Relaxed structures from a DFT study of the aqueous cleavage of the B-N bond of B(NH2)2-NHB(NH2)2 (a cluster model of boron nitride) by F⁻; 3 further explicit waters

They can include metastable forms and fragments. Learned potentials proposed many of the starting structures.

The reactants' complex (2 B, 1 F, 15 H, 5 N and 3 O atoms, charge -1, singlet), relaxed in B3LYP-D4 in a continuum of water:
26
pbc="F F F"
N 2.023 -1.092 -1.023
B 2.139 0.139 -0.301
N 3.416 0.576 0.167
N 0.969 0.963 -0.021
B -0.298 1.091 -0.703
N -1.29 2.001 -0.184
N -0.634 0.275 -1.842
F -2.013 -1.943 1.748
O 0.21 -0.757 2.413
O -3.198 0.37 1.377
O -1.486 -2.337 -0.789
H 2.827 -1.698 -1.148
H 1.142 -1.583 -1.122
H 3.567 1.482 0.597
H 4.263 0.028 0.063
H 1.156 1.728 0.626
H -1.021 2.694 0.509
H -2.017 2.354 -0.802
H -1.441 0.536 -2.404
H 0.111 -0.109 -2.416
H 0.421 -0.219 1.626
H -0.634 -1.228 2.17
H -2.533 0.89 0.874
H -2.765 -0.512 1.525
H -1.685 -2.2 0.176
H -1.228 -1.447 -1.119

The products' complex (2 B, 1 F, 15 H, 5 N and 3 O atoms, charge -1, singlet), relaxed in B3LYP-D4 in a continuum of water:
26
pbc="F F F"
N -2.645 0.078 0.382
B -2.028 1.369 0.223
N -2.012 2.012 -1.049
N -1.323 1.955 1.344
B 1.072 -0.851 1.035
N 2.406 -1.547 0.888
N 0.104 -1.314 -0.15
F 0.341 -1.268 2.245
O 3.244 -0.962 -1.737
O 0.828 -0.333 -2.61
O 1.244 0.578 1.034
H -3.273 -0.285 -0.329
H -2.866 -0.278 1.308
H -1.497 2.868 -1.226
H -2.388 1.582 -1.887
H -1.579 1.672 2.287
H 3.078 -1.218 1.583
H 2.34 -2.56 1.002
H -0.86 -0.984 0.022
H 0.06 -2.334 -0.23
H 2.349 -0.681 -2.115
H 3.021 -1.185 -0.791
H 0.392 1.05 1.161
H 0.67 0.622 -2.601
H -1.077 2.941 1.311
H 0.399 -0.926 -1.1

An intermediate (2 B, 1 F, 15 H, 5 N and 3 O atoms, charge -1, singlet), relaxed in B3LYP-D4 in a continuum of water:
26
pbc="F F F"
N -2.36 -0.172 -1.519
B -1.451 0.764 -0.855
N -2.023 1.797 -0.036
N -0.042 0.586 -0.955
B 1.037 1.139 -0.036
N 0.877 0.652 1.429
N 2.428 0.754 -0.548
F 0.892 2.642 -0.015
O 2.506 -1.991 -0.533
O 0.428 -1.94 1.397
O -2.197 -2.236 0.494
H -3.32 0.122 -1.687
H -2.003 -0.687 -2.321
H -3.013 2.014 -0.042
H -1.443 2.529 0.358
H 0.25 -0.229 -1.487
H 0.631 -0.909 1.46
H 1.65 0.959 2.024
H 0.033 1.052 1.845
H 3.173 1.13 0.042
H 1.808 -2.159 0.135
H 2.525 -0.98 -0.572
H 0.596 -2.295 2.281
H 2.593 1.125 -1.486
H -1.274 -2.13 0.823
H -2.299 -1.536 -0.198

An intermediate (2 B, 1 F, 15 H, 5 N and 3 O atoms, charge -1, singlet), relaxed in B3LYP-D4 in a continuum of water:
26
pbc="F F F"
N 2.664 1.196 1.119
B 1.697 0.801 0.168
N 1.763 1.136 -1.201
N 0.529 -0.044 0.632
B -0.887 0.717 0.829
N -1.413 1.216 -0.5
N -1.849 -0.239 1.503
F -0.53 1.843 1.715
O -0.718 -0.403 -2.668
O 0.336 -2.256 -1.111
O -1.768 -2.814 0.39
H 3.465 1.773 0.886
H 2.586 0.982 2.108
H 2.517 1.688 -1.595
H 1.093 0.791 -1.883
H 0.758 -0.468 1.536
H -0.95 2.077 -0.796
H -1.043 0.175 -1.92
H -2.8 0.135 1.528
H -1.589 -0.418 2.475
H -0.258 -1.148 -2.176
H -2.411 1.428 -0.452
H 1.201 -2.684 -1.176
H 0.41 -0.861 -0.029
H -1.859 -1.905 0.793
H -0.943 -2.717 -0.173

A reactant or product on its own (2 B, 9 H and 5 N atoms, singlet), relaxed in B3LYP-D4 in a continuum of water:
16
pbc="F F F"
N 0.406 -1.897 -0.592
B -0.606 -0.896 -0.78
N -1.677 -1.149 -1.7
N -0.574 0.367 -0.072
B 0.423 1.013 0.757
N 0.056 2.185 1.498
N 1.764 0.51 0.863
H 0.322 -2.81 -1.028
H 1.022 -1.903 0.212
H -2.373 -0.453 -1.943
H -1.787 -2.027 -2.196
H -1.427 0.912 -0.179
H -0.893 2.539 1.538
H 0.712 2.712 2.063
H 2.472 1.025 1.376
H 2.16 -0.128 0.183

A reactant or product on its own (1 B, 1 F, 4 H and 2 N atoms, singlet), relaxed in B3LYP-D4 in a continuum of water:
8
pbc="F F F"
N -0.301 -1.091 -0.587
B 0.428 -0.013 -0.043
N -0.116 1.102 0.63
F 1.799 -0.052 -0.18
H -1.312 -1.158 -0.544
H 0.149 -1.866 -1.062
H 0.464 1.847 1.001
H -1.11 1.23 0.785
